Calculated properties

Compound  Space group  Case  Theory  Calculated band gap [eV]  observed
Na₂PbZn₂S₄  C2/m  -  HSE06  2.21  -
MgLaCu₂Sb₂  P-3m1  -  HSE06  0.00  -
Hf6RhIn2  P-62m  -  mTASK  0.00  -
InAlS3  R3c  +2% biaxial strain in the (0001) plane, other dimensions held  GW (G₀W₀@PBE)  2.17  -
TlSe-type In₀.₅Ga₀.₅Se  -  input structure in space group P4/ncc  SCAN  0.00  -
BaNiSe₂O₈  R-3  -  HSE06  4.97  -
γ-Si3N4  Fd-3m  +3% biaxial strain in the (111) plane  LDA  2.51  unstrained Si3N4 (γ, spinel, Fd-3m): band gap = 5.05 eV
FePtCuNi₂  Cm  ordered, space group R3m, 40% unlike pairs  r2SCAN  0.00  -
CaSe₂  Pnnm  -  CAM-B3LYP  5.46  -
CdTiSeO₆  P-31c  -  r2SCAN  2.17  -
Y2Pt10In3Ga  Amm2  -  SCAN+rVV10  0.00  -
TiO₂ (titania)  P6₃/mmc  -  r2SCANh  4.63  TiO2 (phase not stated): band gap = 3.05 eV (above 800 K)